First-principles data

At the r²SCAN level, monoclinic magnesium iron arsenide (MgFe₂As₂) (P2/c, monoclinic) shows a total magnetic moment per atom of 0.00 μB per atom.

At the r²SCAN level, Si5N6 (P21/m) shows a total magnetic moment per atom of 0.00 μB per atom.

According to r²SCAN, rhombohedral potassium barium phosphide (KBa₂P) (R3̄m, rhombohedral) (remark: the magnetic order is undecided) has a total magnetic moment per atom of 0.18 μB per atom.

According to r²SCAN, orthorhombic holmium aluminum boride (HoAlB₄) (Cmmm, orthorhombic) (remark: 4f moments left out) has a total magnetic moment per atom of 0.00 μB per atom.

At the HSE06 level, trigonal CeHfSbO₆ (P312, trigonal) (remark: the magnetic order is undecided) shows a total magnetic moment per atom of 0.11 μB per atom.

According to r²SCAN, tetragonal copper zinc selenide (CuZnSe₂) (I4̄2d, tetragonal) has a total magnetic moment per atom of 0.00 μB per atom.

At the r²SCAN level, Cu3TiTa3O11 (Cc) shows a total magnetic moment per atom of 0.00 μB per atom.

According to HSE06, cubic BiSb₃O₆ (P2₁3, cubic) has a total magnetic moment per atom of 0.00 μB per atom.

According to r²SCAN, orthorhombic intermetallic PtSn₄ (Ccce, orthorhombic) has a total magnetic moment per atom of 0.00 μB per atom.

According to r²SCAN, trigonal CuFe₆Ga₂Ge₂Te₆ (P3̄m1, trigonal) (remark: the magnetic order is undecided) has a total magnetic moment per atom of 0.87 μB per atom.

At the r²SCAN level, tetragonal La₃Ni₂B₂N₃ (I4/mmm, tetragonal) shows a total magnetic moment per atom of 0.00 μB per atom.

According to r2SCAN+rVV10, tetragonal magnesium cadmium arsenide (MgCd₂As₂) (P4₂/nmc, tetragonal) has a total magnetic moment per atom of 0.00 μB per atom.